We ran r²SCAN on N-site O (O_N) in NH4At (No. 215) (1 in every 8 substituted) and found that its substitution energy is 3.91 eV.
When NaLa2TlSeS3 (Pm) is calculated with GGA-PBEsol, the bulk modulus is 41 GPa.
We ran SevenNet-0 (machine-learned potential) on NiPtCo4Fe6 (No. 99) (remark: doubtful: it relaxed to a cell whose proportions differ from the given one's by over 8%) and found that its shear modulus (Hill average) is 47.90 GPa, its Young's modulus (Hill average) is 125.5 GPa, its elastic constant C11 is 153.5 GPa, its elastic constant C12 is 54.58 GPa, its elastic constant C13 is 112.0 GPa and its elastic constant C33 is 185.0 GPa.
When ScInGaN3 (P-3m1) is calculated with DD-r²SCANH, the calculated widest gap near the Fermi level is 2.854 eV and the calculated gap between filled and empty levels is 2.854 eV.
We ran GGA-PBEsol on the (010) surface of NbSn (Cmcm) (10.2 Å film) and found that its work function is 4.50 eV.
When GaPd2Sr2(100) (No. 71) (6.5 Å thick) is calculated with rMGGAC, the density of states within about 0.2 eV of the Fermi level is 0.618 states/eV per atom.
We ran LDA on TiHfS2Se2 (No. 6) (remark: doubtful: it includes the strain energy of another functional's geometry) and found that its formation energy is -1.38 eV per atom.
We ran HSE on the (110) surface of RuPtZnAl (F-43m) (12.7 Å film) and found that its work function is 4.81 eV.
When YbBr2(010) (No. 58) (13.5 Å thick) is calculated with GGA-PBEsol (remark: 4f levels left out), the ionization energy is 7.38 eV.
When an isolated sheet of MnAsSe4 (No. 12) (2L) is calculated with LDA, the density of states within about 0.2 eV of the Fermi level is 0.402 states/eV per atom, the spin polarisation near the Fermi level is 12.45 % and the largest spin moment on one atom is 2.640 μB.
When CaBe2Ge2-type Ni2CeAs2 is calculated with optPBE-vdW (remark: doubtful: it includes the strain energy of another functional's geometry), the formation energy is -0.79 eV per atom.
We ran GGA-PBEsol on Ru3Cr (No. 187) and found that its density of states within about 0.4 eV of the Fermi level is 1.031 states/eV per atom.
When Zn substituting for In in Ag5In2Sn (Pmmm) (25% Zn) is calculated with r²SCAN+SOC, the density of states within about 0.4 eV of the Fermi level is 0.292 states/eV per atom.
When Rb2H2Te(010) (No. 15) (5.9 Å thick) is calculated with r²SCAN, the electron affinity is 0.73 eV.
When NbSmNaKO5(100) (No. 129) (5.6 Å thick) is calculated with HSE, the ionization energy is 5.90 eV.
We ran GGA-PBEsol on Fe substituting for V in Zn3V2O8 (Cmce) (1 in 4) and found that its net spin moment of the cell is 3 μB and its largest spin moment on one atom is 1.993 μB.